| Crystal | Space group | Theory | Result |
|---|---|---|---|
| FeSn2F6 | P-1 | r²SCAN+U+rVV10 | ⟨μ$_{spin}$(Fe)⟩ including induced moments 4 μB |
| MgMnGa$_{2}$O$_{6}$ | R3 | r²SCAN+U | ⟨μ$_{spin}$(Mn)⟩ including induced moments 3 μB |